ScLiK2I3Br3 (Cm) by BEEF-vdW → E_f -1.71 eV per atom